First-principles data

formula	case	functional	remark	change in oxygen K-edge X-ray absorption onset energy from that of the same atom without the defect [eV]	O K-edge XAS spectral centroid relative to that of the same atom in the absence of the defect [eV]
In-Ga-Zn oxide (amorphous, 1:4:1 metal atomic ratio)	O atom (neighbours Ga at 1.85 Å (which has 4 O), Ga at 1.87 Å (4 O), In at 2.28 Å (6 O); 2.49 Å from the defect) at an O vacancy (charge 0; the missing O was bonded to 2 Ga and 1 Zn; nearest metals Ga at 1.6 Å, Zn at 1.7 Å, Ga at 2.2 Å, Ga at 2.6 Å and In at 3.3 Å)	LAK with a full core hole on r²SCAN geometries	such values missed their lab check; a learned potential made the glass	-0.29	-0.21
In-Ga-Zn oxide (amorphous, 4:1:1 metal atomic ratio)	O atom (neighbours Ga at 1.87 Å (which has 4 O), Ga at 1.98 Å (4 O), Zn at 2.05 Å (3 O), In at 2.18 Å (5 O); 2.54 Å from the defect) at an O vacancy (charge 0; the missing O was bonded to 2 In, 1 Ga and 1 Zn; nearest metals Zn at 1.7 Å, Ga at 1.7 Å, In at 2.4 Å, In at 2.4 Å and Ga at 3.3 Å)	r²SCAN with a full core hole	such values missed their lab check; a learned potential made the glass	-0.41	-0.07
a-InGaO (In:Ga = 2:1)	O atom (neighbours Ga at 1.86 Å (which has 3 O), In at 2.06 Å (5 O), In at 2.11 Å (5 O); 2.39 Å from the defect) at an O vacancy (charge 0; the missing O was bonded to 2 In and 1 Ga; nearest metals Ga at 1.6 Å, In at 1.9 Å, In at 2.6 Å, Ga at 3.1 Å and In at 3.6 Å)	r²SCAN with a full core hole	such values missed their lab check; a learned potential made the glass	-0.45	-0.11
In-Ga-Zn oxide (amorphous, 2:1:3 metal atomic ratio)	O atom (neighbours In at 2.13 Å (which has 5 O), In at 2.16 Å (5 O), In at 2.23 Å (6 O), In at 2.27 Å (6 O); 2.84 Å from the defect) at an O vacancy (charge 0; the missing O was bonded to 1 In, 1 Ga and 1 Zn; nearest metals Ga at 1.7 Å, Zn at 1.7 Å, In at 2.2 Å, In at 3.0 Å and Zn at 3.3 Å)	LAK with a full core hole on r²SCAN geometries	such values missed their lab check; a learned potential made the glass	-0.32	-0.20
In-Ga-Zn oxide (amorphous, 3:2:1 metal atomic ratio)	O atom (neighbours Ga at 1.83 Å (which has 4 O), Ga at 1.88 Å (4 O), Ga at 1.92 Å (5 O); 2.4 Å from the defect) at an O vacancy (charge 0; the missing O was bonded to 2 In and 2 Ga; nearest metals In at 1.9 Å, Ga at 2.2 Å, In at 2.3 Å, Ga at 2.4 Å and In at 2.9 Å)	r²SCAN with half a core hole	such values missed their lab check; a learned potential made the glass	-0.24	-0.15
a-GaZnO (Ga:Zn = 1:2)	O atom (neighbours Zn at 1.95 Å (which has 4 O), Zn at 1.98 Å (4 O), Zn at 2.01 Å (4 O), Zn at 2.02 Å (3 O); 3.26 Å from the defect) at an O vacancy (charge 0; the missing O was bonded to 4 Zn; nearest metals Zn at 1.5 Å, Zn at 1.6 Å, Zn at 1.9 Å, Zn at 2.2 Å and Zn at 3.1 Å)	r²SCAN with half a core hole	such values missed their lab check; a learned potential made the glass	-0.52	-0.12
a-InZnO (In:Zn = 5:1)	O atom (neighbours In at 2.00 Å (which has 4 O), In at 2.03 Å (5 O), In at 2.19 Å (5 O); 3.04 Å from the defect) at an O vacancy (charge +2; the missing O was bonded to 1 In and 2 Zn; nearest metals In at 2.4 Å, Zn at 2.4 Å, Zn at 2.7 Å, In at 3.6 Å and In at 3.7 Å)	LAK with a full core hole on r²SCAN geometries	such values missed their lab check; a learned potential made the glass	-0.97	-0.16
a-InZnO (In:Zn = 2:1)	O atom (neighbours Zn at 2.05 Å (which has 4 O), In at 2.05 Å (5 O), Zn at 2.07 Å (4 O), In at 2.28 Å (5 O); 2.5 Å from the defect) at an O vacancy (charge +2; the missing O was bonded to 1 In and 3 Zn; nearest metals Zn at 2.0 Å, Zn at 2.0 Å, Zn at 2.3 Å, In at 2.7 Å and In at 3.3 Å)	LAK with a full core hole on r²SCAN geometries	such values missed their lab check; a learned potential made the glass	-0.47	-0.04
amorphous In-Ga-Zn oxide (In:Ga:Zn = 2:3:1)	O atom (of a hydroxyl; neighbours Zn at 2.08 Å (which has 5 O), In at 2.23 Å (6 O), In at 2.28 Å (7 O); H at 0.973 Å; 0.97 Å from the defect) at interstitial H (charge +1; as a hydroxyl; nearest metals Zn at 2.5 Å, In at 2.7 Å, Zn at 2.7 Å, In at 2.8 Å and Ga at 3.1 Å)	LAK with a full core hole on r²SCAN geometries	such values missed their lab check; a learned potential made the glass; includes a lasting rearrangement of the glass	1.93	0.83
a-InZnO (In:Zn = 1:3)	O atom (neighbours Zn at 1.89 Å (which has 3 O), Zn at 2.07 Å (4 O), In at 2.17 Å (6 O), In at 2.26 Å (5 O); 2.56 Å from the defect) at an O vacancy (charge +2; the missing O was bonded to 1 In and 3 Zn; nearest metals Zn at 2.2 Å, Zn at 2.2 Å, In at 2.6 Å, Zn at 2.6 Å and Zn at 3.5 Å)	r²SCAN with half a core hole	such values missed their lab check; a learned potential made the glass	0.09	0.17
a-InGaZnO$_4$ model prepared by cooling at 270 K/ps	O atom (neighbours Ga at 1.80 Å (which has 4 O), Ga at 1.91 Å (5 O), In at 2.18 Å (5 O); 1.93 Å from the defect) at an O vacancy (charge +2; the missing O was bonded to 1 In, 2 Ga and 1 Zn; nearest metals Ga at 2.1 Å, In at 2.2 Å, Ga at 2.3 Å, Zn at 2.4 Å and Ga at 3.6 Å)	LAK with a full core hole on r²SCAN geometries	such values missed their lab check; a learned potential made the glass	0.12	-0.94
amorphous In-Ga-Zn oxide (In:Ga:Zn = 1:1:4)	O atom (neighbours Ga at 1.86 Å (which has 4 O), Zn at 1.93 Å (4 O), In at 2.13 Å (3 O); 2.64 Å from the defect) at an O vacancy (charge 0; the missing O was bonded to 1 In and 2 Zn; nearest metals Zn at 1.6 Å, Zn at 1.7 Å, In at 1.8 Å, Zn at 2.8 Å and In at 3.0 Å)	r²SCAN with a full core hole	such values missed their lab check; a learned potential made the glass	-0.16	-0.08
a-InGaO (In:Ga = 1:2)	O atom (of a hydroxyl; neighbours Ga at 1.92 Å (which has 5 O), In at 2.10 Å (5 O); H at 0.971 Å; 0.97 Å from the defect) at interstitial H (charge +1; as a hydroxyl; nearest metals Ga at 2.4 Å, In at 2.6 Å, Ga at 3.1 Å, Ga at 3.2 Å and In at 3.2 Å)	r²SCAN with half a core hole	such values missed their lab check; a learned potential made the glass; includes a lasting rearrangement of the glass	2.75	1.68
amorphous Ga$_2$O$_3$ (a-Ga$_2$O$_3$)	O atom (neighbours Ga at 1.84 Å (which has 4 O), Ga at 1.91 Å (4 O), Ga at 2.01 Å (3 O); 2.95 Å from the defect) at an O vacancy (charge 0; the missing O was bonded to 3 Ga; nearest metals Ga at 1.4 Å, Ga at 1.5 Å, Ga at 2.3 Å, Ga at 3.3 Å and Ga at 3.3 Å)	LAK with a full core hole on r²SCAN geometries	such values missed their lab check; a learned potential made the glass	0.64	0.19
a-GaZnO (Ga:Zn = 2:1)	O atom (of a hydroxyl; neighbours Ga at 1.84 Å (which has 4 O), Zn at 2.00 Å (4 O); H at 0.973 Å; 0.97 Å from the defect) at interstitial H (charge +1; as a hydroxyl; nearest metals Ga at 2.5 Å, Zn at 2.6 Å, Ga at 3.2 Å, Zn at 3.3 Å and Ga at 3.3 Å)	r²SCAN with half a core hole	such values missed their lab check; a learned potential made the glass; includes a lasting rearrangement of the glass	1.33	1.21
amorphous In-Ga-Zn oxide (In:Ga:Zn = 2:1:2)	O atom (neighbours Ga at 1.90 Å (which has 4 O), Zn at 2.02 Å (4 O), In at 2.13 Å (5 O), In at 2.32 Å (5 O); 1.67 Å from the defect) at an O vacancy (charge +2; the missing O was bonded to 2 In, 1 Ga and 1 Zn; nearest metals Ga at 1.6 Å, Zn at 2.1 Å, In at 2.6 Å, In at 2.8 Å and Zn at 3.4 Å)	r²SCAN with a full core hole	such values missed their lab check; a learned potential made the glass	0.14	-0.07